{"formula": "ordered Ta0.25Nb0.75VAl", "sg": "Pmm2, no. 25", "xc": "optB86b-vdW", "remark": "doubtful: it includes the strain energy of another functional's geometry", "mixing energy relative to TaVAl and NbVAl in the Imma structure [meV/atom]": 0.782}
{"formula": "ordered Ta0.5Nb0.5VAl", "sg": "Imm2, no. 44", "xc": "RPA@r2SCAN", "mixing energy relative to TaVAl and NbVAl in the Imma structure [meV/atom]": 2.578}